DFT results

[optB88-vdW//rev-vdW-DF2] reaction cyclo[CCCHCHCH]* → CCHCHCHC* on Al-terminated D023-ZrAl3(110) (remark: the same calculation in rev-vdW-DF2 missed its lab check): energy barrier for the surface reaction from the adsorbed initial state = 0.91 eV
[HSE06 hybrid DFT] bixbyite In₂O₃, Os at the In position (OsIn), net charge +2, electron spin 3/2, host In site with 6 bonds to O averaging 2.18 Å, symmetry close to S₆: total indium spin population = 0.09 electrons, total oxygen spin population = 0.78 electrons, total osmium spin population = 2.13 electrons
[transition-state theory on r²SCAN+rVV10] single adatom of Mg at a step of type A (square microfacet) on Au(111) (remark: this method missed its lab check on barriers; the adatom is metastable, as it's lower once it enters or rearranges the surface): single-path rate of adatom descent at the step via the hopping mechanism at 25 °C = 2.8e+07 s⁻¹, single-path rate of adatom descent at the step via the hopping mechanism at 100 °C = 3e+08 s⁻¹, single-path rate of adatom descent at the step via the hopping mechanism at 250 °C = 4.4e+09 s⁻¹, single-path rate of adatom descent at the step via the hopping mechanism at 400 °C = 2e+10 s⁻¹
[HSE06 on r²SCAN geometries] low-density a-InGaZnO₄ model with ρ = 5.53 g·cm⁻³, O atom (bonded to 1 In and 2 Ga; 3.33 Å from the defect) at an O vacancy with one H 2.7 Å away (charge -1; as H on metal; the missing O was bonded to 2 In and 1 Zn; the metals nearest to the vacant site are Zn at 1.7 Å, In at 1.7 Å, In at 2.3 Å, Zn at 3.2 Å and In at 3.3 Å) (remark: such values missed their lab check; a learned potential made the glass; metals trap two of the electrons, and in HSE06 such forms are almost never as stable as charge +1): ¹⁷O C_Q = 5.75 MHz
[RPBE//rev-vdW-DF2] the reaction cyclo[C(CH2CH3)CH2CH2CH2CH2]* → cyclo[C(CH2CH3)CH2CH2CH2CH]* + H* on Ir(100) (remark: not checked against measurements): reaction energy for separately adsorbed reactants and products = -0.67 eV
[LDA on r²SCAN+rVV10 geometries] wurtzite-phase Al₀.₆₇Sc₀.₃₃N (0001) layer between two grounded Ti-terminated TiN (111) contacts, 8 cation planes thick, ordered alloy with zigzag chains of the rarer cation, rock-salt TiN strained to fit the film, abrupt single-domain model, with 1/3 N removed and 1/3 O added for each outermost cation at its top interface, polarized away from the top interface (remark: not checked against measurements; the electrode is strained by up to 5.6%; a band edge may be pinned at the Fermi level): electric field across the film thickness (negative when opposing the polarisation) = 7.2 MV/cm
[r²SCAN+rVV10//rev-vdW-DF2] elementary step SiH₃CH₃* → SiH₂CH₃* + H* on the Co/Si-terminated CoSi(100) surface precovered by 2.6 acac nm⁻², 1.56 nm² cell, acac: acetylacetonate (remark: the same calculation in rev-vdW-DF2 missed its lab check on clean surfaces' barriers; any barrier to entering the layer is left out; the slab's lower magnetic state isn't used): transition-state energy relative to the gas-phase reactant = -0.34 eV
[HSE06 hybrid DFT] InP, pair made of a P-on-In antisite defect and Se at the P position (PIn–SeP), most favourable atomic arrangement for each defect charge (remark: the pair may not be bound): minimum principal component of the elastic dipole tensor, charge state +2, Fermi level at the valence band maximum (positive for expansion) = -3.7 eV, median eigenvalue of Pij for q = +2 and EF = Ev (positive = lattice expansion) = -3.7 eV, maximum eigenvalue of the elastic dipole tensor Pij for q = +2 and EF = E_VBM (positive = expansive) = 7.4 eV